Simulation summary

r2SCAN+rVV10 run on hydroxyl-covered monoclinic HfO₂(-111) with OH densities of 2.3 nm⁻² (terminal) and 2.3 nm⁻² (bridging), F atom (bonded to Cl, and to Hf of the surface) of intact adsorbed ClF3, coverage 0.76 × 10¹⁴ cm⁻² (remark: partly dissociated, with a bond stretched by over 18%; at best metastable, as a reacted form is lower) finished: d_F-Cl = 1.76 angstrom, F(adsorbate)-Hf(surface) bond distance = 2.34 angstrom, height z (z = 0 at the top heavy atom of the adsorbate-free surface) = 0.4 angstrom